First-principles data

Compound; Space group; Case; Functional; Result
TaW2Cu; Fm-3m; -; PBEsol+DMFT; "largest lasting magnetic moment of any d shell in the paramagnetic regime 0.009 Bohr magnetons; max. instantaneous d moment 0.509 Bohr magnetons; mass enhancement m*/m 1.002"
orthorhombic NiBa3; Cmmm, #65; -; PBEsol+DMFT; "largest lasting magnetic moment of any d shell in the paramagnetic regime 0.019 Bohr magnetons; max. instantaneous d moment 0.780 Bohr magnetons; mass enhancement m*/m 1.007"
monoclinic Mn2NbTe6; C2/m, #12; biaxial ε_∥ = +1.6%, (010) plane; PBEsol+DMFT; "largest lasting magnetic moment of any d shell in the paramagnetic regime 2.912 Bohr magnetons; max. instantaneous d moment 3.206 Bohr magnetons"
rhombohedral NbBaP2; R-3m, #166; -; PBEsol+DMFT; "largest lasting magnetic moment of any d shell in the paramagnetic regime 0.223 Bohr magnetons; max. instantaneous d moment 1.728 Bohr magnetons; mass enhancement m*/m 1.134"
monoclinic CuO; C2/m, #12; -; PBEsol+DMFT; "largest lasting magnetic moment of any d shell in the paramagnetic regime 0.904 Bohr magnetons; max. instantaneous d moment 0.959 Bohr magnetons"
tetragonal TaVSi; I4/mmm, #139; -; PBEsol+DMFT; "largest lasting magnetic moment of any d shell in the paramagnetic regime 0.628 Bohr magnetons; max. instantaneous d moment 2.025 Bohr magnetons; mass enhancement m*/m 1.501"
hexagonal VNbLi2S4; P-6m2, #187; -; PBEsol+DMFT; "largest lasting magnetic moment of any d shell in the paramagnetic regime 0.097 Bohr magnetons; max. instantaneous d moment 1.833 Bohr magnetons"
tetragonal IrRu2Ti3; I4/mmm, #139; (001) in-plane biaxial strain of +2.4%, no out-of-plane cell relaxation; PBEsol+DMFT; "largest lasting magnetic moment of any d shell in the paramagnetic regime 0.128 Bohr magnetons; max. instantaneous d moment 1.565 Bohr magnetons; mass enhancement m*/m 1.152"
Cu2RhCo4Ni; P4/mmm; -; PBEsol+DMFT; "largest lasting magnetic moment of any d shell in the paramagnetic regime 1.043 Bohr magnetons; max. instantaneous d moment 1.685 Bohr magnetons; mass enhancement m*/m 2.622"
CrPt5P; P4/mmm; -; PBEsol+DMFT; "largest lasting magnetic moment of any d shell in the paramagnetic regime 3.647 Bohr magnetons; max. instantaneous d moment 3.858 Bohr magnetons"
monoclinic Hf3Co2Ge4; C2/m, #12; -; PBEsol+DMFT; "largest lasting magnetic moment of any d shell in the paramagnetic regime 0.254 Bohr magnetons; max. instantaneous d moment 1.390 Bohr magnetons; mass enhancement m*/m 1.316"
hexagonal ZnV4C2As; P-6m2, #187; -; PBEsol+DMFT; "largest lasting magnetic moment of any d shell in the paramagnetic regime 0.158 Bohr magnetons; max. instantaneous d moment 1.813 Bohr magnetons; mass enhancement m*/m 1.220"
tetragonal Nb2WTaSi4Sb4; I4mm, #107; -; PBEsol+DMFT; "largest lasting magnetic moment of any d shell in the paramagnetic regime 0.000 Bohr magnetons; max. instantaneous d moment 1.712 Bohr magnetons; mass enhancement m*/m 1.020"
hexagonal NbZrCAs; P63mc, #186; -; PBEsol+DMFT; "largest lasting magnetic moment of any d shell in the paramagnetic regime 0.000 Bohr magnetons; max. instantaneous d moment 1.690 Bohr magnetons; mass enhancement m*/m 1.049"
monoclinic MnTa3O8; Cm, #8; in the V3MnO8 lattice; PBEsol+DMFT; "largest lasting magnetic moment of any d shell in the paramagnetic regime 4.606 Bohr magnetons; max. instantaneous d moment 4.653 Bohr magnetons"
tetragonal Ru3CrLa2P4; P-4m2, #115; -; PBEsol+DMFT; "largest lasting magnetic moment of any d shell in the paramagnetic regime 2.977 Bohr magnetons; max. instantaneous d moment 3.365 Bohr magnetons"
tetragonal AgAuPd6; P4/mmm, #123; in the Pd6AuCu lattice; PBEsol+DMFT; "largest lasting magnetic moment of any d shell in the paramagnetic regime 0.103 Bohr magnetons; max. instantaneous d moment 0.699 Bohr magnetons; mass enhancement m*/m 1.183"
cubic MgNi7; Fm-3m, #225; biaxial ε_∥ = +0.5%, (001) plane; PBEsol+DMFT; "largest lasting magnetic moment of any d shell in the paramagnetic regime 0.266 Bohr magnetons; max. instantaneous d moment 1.029 Bohr magnetons; mass enhancement m*/m 2.150"
rhombohedral Pb2Ir3Co3Ca4; R-3m, #166; biaxial ε_∥ = +2%, (0001) plane; PBEsol+DMFT; "largest lasting magnetic moment of any d shell in the paramagnetic regime 1.202 Bohr magnetons; max. instantaneous d moment 1.688 Bohr magnetons; mass enhancement m*/m 3.801"
trigonal Nb3WS4Se2Te2; P3m1, #156; -; PBEsol+DMFT; "largest lasting magnetic moment of any d shell in the paramagnetic regime 0.306 Bohr magnetons; max. instantaneous d moment 1.736 Bohr magnetons; mass enhancement m*/m 1.153"
NbAs2; C2/m; +1.2% biaxial strain in the (001) plane; PBEsol+DMFT; "largest lasting magnetic moment of any d shell in the paramagnetic regime 0.032 Bohr magnetons; max. instantaneous d moment 1.712 Bohr magnetons; mass enhancement m*/m 1.059"
delta′-Ti2N; -; -1.2% axial strain in the [001] direction; PBEsol+DMFT; "largest lasting magnetic moment of any d shell in the paramagnetic regime 0.074 Bohr magnetons; max. instantaneous d moment 1.558 Bohr magnetons; mass enhancement m*/m 1.194"
tetragonal CoIrCr4Si2; P-4m2, #115; -; PBEsol+DMFT; "largest lasting magnetic moment of any d shell in the paramagnetic regime 1.267 Bohr magnetons; max. instantaneous d moment 2.319 Bohr magnetons; mass enhancement m*/m 2.143"
TiSnPtTe6; Cm; -; PBEsol+DMFT; "largest lasting magnetic moment of any d shell in the paramagnetic regime 0.094 Bohr magnetons; max. instantaneous d moment 1.555 Bohr magnetons"